Computed values

MACE-MPA-0+D3(BJ) (machine-learned potential) gives CI3F [Pnma] (at 1.5 GPa) a V/N of 30 Å³/atom. LDA predicts that UHg₂ [P6/mmm] (+2.4% equibiaxial strain in (0001)) has a net magnetic moment μ of 1.0 μB/atom. r2SCAN+rVV10 gives Re3Se2Te4 [P-6m2] a DOS near E_F (about ±0.2 eV) of 0.533 states/eV per atom, a spin polarisation near the Fermi level of 60.78 % and a maximum local spin moment of 1.020 Bohr magnetons. LDA predicts that TaCr₃S₈ [R3̄m] (ferromagnetic alignment) has a DOS near E_F (about ±0.4 eV) of 0.592 states/eV per atom, a spin polarisation near the Fermi level of 56.94 % and a maximum local spin moment of 2.061 Bohr magnetons. r2SCANh predicts that KBiSSe [Cm] has a calculated band-gap energy of 2.1 eV. r2SCAN predicts that La₄CuAg₂Ga [R3̄m] has a heat of formation of -0.3 eV per atom. PET-OMat-S (machine-learned potential) gives Pt₄PdFe₇ [P1̄] (remark: without LO-TO splitting) a highest optical phonon frequency at Γ of 239 cm-1. r2SCAN predicts that Mn4NiC2As [P-6m2] (+0.8% biaxial strain in the (11-20) plane) has a net magnetic moment μ of 1.4 μB/atom.